Simulation summary

DD-RSH-CAM gives GaAl2PAs2 in I-4m2 ((001) plane strained biaxially by +3.6%, remaining dimensions unchanged) a calculated smallest direct gap of 1.732 eV.